DFT results

CuS (cupric sulfide) in #131, ε = +1% along [110], all other strain components zero by PBE => ⟨d_NN⟩ 2.311 Å, shortest Cu–X distance (X in the first shell) 2.311 Å, distance from Cu to its farthest first-shell neighbor 2.311 Å
Nb3W4 in Cm, +4.5% shear strain between [010] and [001] by PBE => ⟨d_NN⟩ 2.752 Å, shortest Nb–X distance (X in the first shell) 2.750 Å, distance from Nb to its farthest first-shell neighbor 3.298 Å
TiPb2TaO6 in Pmm2, on the lattice of AlPb2TaO6 by PBE => ⟨d_NN⟩ 2.124 Å, avg. NN distance at the Ti site (6 neighbors) 1.985 Å
GeSe (germanium(II) selenide) in #62, same cell size and shape as GeS by r²SCAN+rVV10 => ⟨d_NN⟩ 2.505 Å, avg. NN distance at the Se site (3 neighbors) 2.522 Å
Co3NiSi8 in #166, +2% biaxial strain in (10-10), no Poisson relaxation by PBE => ⟨d_NN⟩ 2.331 Å, shortest Co–X distance (X in the first shell) 2.315 Å, distance from Co to its farthest first-shell neighbor 2.376 Å
ordered Rb0.5K0.5LaS2 in #12, same cell size and shape as RbKHo2S4 by PBE => ⟨d_NN⟩ 2.923 Å, avg. NN distance at the La site (6 neighbors) 2.845 Å
Ag2H2PCl in #6, +1% biaxial strain in (100), no Poisson relaxation by PBE+D3(BJ) => ⟨d_NN⟩ 1.680 Å, shortest Cl–X distance (X in the first shell) 1.397 Å, distance from Cl to its farthest first-shell neighbor 1.397 Å
NbMoTe4, two-dimensional crystal, biaxial in-plane strain ε = +1% by PBE => ⟨d_NN⟩ 2.786 Å, vertical height h between the lowest and highest atoms 4.239 Å, shortest Mo–X distance (X in the first shell) 2.729 Å, distance from Mo to its farthest first-shell neighbor 2.960 Å